First-principles data

1. low quartz (silica), N interstitial, charge 0, C1 symmetry, atom: the defect's N, with 1 O and 2 Si as neighbours: r2SCAN on-site force constant (stiffest axis, with all other atoms held) 50.1 eV/Å², on-site force constant (middle axis, with all other atoms held) 45.0 eV/Å², on-site force constant (softest axis, with all other atoms held) 6.68 eV/Å²
2. o-hafnium oxide (Pca21, #29), complex of a H interstitial and C substituting for O, charge -1, at a 4-fold site of O, C1 symmetry, atom: the defect's H, with 1 C and 3 Hf as neighbours: r2SCAN on-site force constant (stiffest axis, with all other atoms held) 30.6 eV/Å², on-site force constant (middle axis, with all other atoms held) 3.82 eV/Å², on-site force constant (softest axis, with all other atoms held) 1.98 eV/Å², harmonic zero-point energy with H less that with D 82 meV
3. 4H-silicon carbide, complex of a F interstitial and vanadium substituting for Si, 4H polytype, charge +2, Cs symmetry, atom: the defect's F, with 1 C and 1 V as neighbours: r2SCAN on-site force constant (stiffest axis, with all other atoms held) 40.2 eV/Å², on-site force constant (middle axis, with all other atoms held) 2.64 eV/Å², on-site force constant (softest axis, with all other atoms held) 1.88 eV/Å²
4. diamond cubic Si (Fd-3m), B on Si's site next to interstitial C, charge 0, C2v symmetry, atom: the defect's C, with 1 B and 2 Si as neighbours: r2SCAN on-site force constant (stiffest axis, with all other atoms held) 33.2 eV/Å², on-site force constant (middle axis, with all other atoms held) 22.8 eV/Å², on-site force constant (softest axis, with all other atoms held) 4.57 eV/Å²
5. sapphire (alumina), complex of Si substituting for Al and C substituting for O, charge -3, C1 symmetry, atom: the defect's C, with 1 Si and 3 Al as neighbours: r2SCAN on-site force constant (stiffest axis, with all other atoms held) 45.1 eV/Å², on-site force constant (middle axis, with all other atoms held) 33.6 eV/Å², on-site force constant (softest axis, with all other atoms held) 18.2 eV/Å²